{"compound": "HgZn₂Te₃", "space_group": "P6₃mc", "method": "Stillinger-Weber (force field)", "remark": "without LO-TO splitting", "highest optical phonon frequency at Γ [cm⁻¹]": 271}
{"compound": "HfTiSO", "space_group": "P3m1", "system": "at the lattice parameters of HfZrSO", "method": "DFT-PBEsol", "average nearest-neighbor distance [angstrom]": 2.403, "⟨dNN⟩ (Ti site, 6-fold coordination) [angstrom]": 2.421}